DFT results

A neutral vacant Co site in CoAuAgSn₂ [P3m1] (30-atom cell, from the pure elements) was studied in r²SCAN (remark: doubtful), where its E_form equals -1.11 eV. Within HSE, Cd₄AlGa₃As₄S₄ [R3m] is found to have a volume per atom of 24.0 A^3/atom. The (101̄0) surface plane of CoPt₂Ni₃ [P3̄m1] (4.6 Å film) was studied in HSE (remark: doubtful: it includes the strain energy of another functional's geometry), where its surface energy γ equals 1.82 J m-2. Within HSE, In replacing Mg (14-fold site) in Mg₄Zn₃ [P6/mmm] (1 in 24) (remark: doubtful: it includes the strain energy of another functional's geometry) is found to have a substitution energy of 0.15 eV. Co₆HfGe₄ [P6̄m2] was studied in WC, where its density of states within about 0.4 eV of the Fermi energy equals 0.813 states/eV per atom. B19 TiAu was studied in GGA-PBEsol, where its magnetization M equals 0.25 μB per atom. NaH₃Co₂Mo₂O₁₀ [C2/m] was studied in optPBE-vdW, where its maximum local spin moment equals 2.566 μ_B. Na replacing Te in hexagonal GaTe [P6₃/mmc] (1 in 16) was studied in rev-vdW-DF2, where its theoretical electronic gap between occupied and empty levels equals 0.000 eV. Within WC, Mn₂Co₄SnPb [P4/mmm] is found to have a magnetization M of 1.26 μB per atom. A neutral vacant Zr site (site 2 of 2) in Pb₃Zr₂TiO₉ [P3m1] (30-atom cell, from the pure elements) was studied in GGA-PBEsol, where its E_form equals 15.32 eV. Within GGA-PBEsol, MgAgSn [F4̄3m] is found to have a volume per atom of 22.3 A^3/atom. Within PET-OMAD-S (machine-learned potential), Y2IrGe [P21/m] is found to have a heat of formation of -0.88 eV per atom. Mg₃PdZn [C2/m] was studied in HSEsol, where its density of states within about 0.2 eV of the Fermi energy equals 0.248 states/eV per atom. Within GGA-PBEsol, Fe replacing Cu in infinite-layer SrCuO₂ (1 in 8) is found to have a spin polarization ratio near the Fermi energy of -6.84 %, a total magnetic moment per cell of 3.466 μ_B and a maximum local spin moment of 2.547 μ_B. Within HSE, HfNb₂MoC₄ [C2/m] (remark: doubtful: it includes the strain energy of another functional's geometry) is found to have a heat of formation of -0.57 eV per atom. The (101̄1) surface plane of W₆Ni₇ [R3̄m] (4.0 Å film) was studied in r²SCAN, where its work function Φ equals 4.59 eV.